## TiVRu (I4mm), W substitutional on Ti (W_Ti), 1 in 9
HSE06 results
substitution energy: 0.87 eV

## Ni3Ti-type TiPd3, Mn substitutional on Ti (Mn_Ti) (site 2 of 2), 1 in 12
r2SCAN+rVV10 results
remark: doubtful: it includes the strain energy of another functional's geometry
substitution energy: 0.42 eV

## I (C2), Te at a substitutional site (Te_I) (site 3 of 4), 1 in 24
PET-OMat-S+D3(BJ) (machine-learned potential) results
substitution energy: 0.61 eV

## MnAl (Pm-3m), Mg substitutional on Al (Mg_Al), 1 in 16
PBEsol results
substitution energy: 1.36 eV